First-principles data

Within r2SCAN+rVV10, wurtzite CaO:Be with 2 Be on the Ca sublattice, 16 formula units per cell (one SQS realization, zero-stress geometry, s.g. P-1) (remark: not checked against measurements; the wurtzite cell's phonons weren't tested) is found to have an avg. bond distance for Ca of 2.311 angstrom, an ECN of Ca of 4.9, an avg. bond distance for Be of 1.582 angstrom and an ECN of Be of 2.9.
Within r2SCAN+rVV10, wurtzite GaN alloyed with Ca and Hf at 8.33% and 8.33% of the cation sites, respectively ((0001) layer biaxially strained by +2%, one Ga40Ca4Hf4N48 quasirandom cell, no configurational averaging) is found to have a mean bond length of calcium atoms of 2.289 angstrom.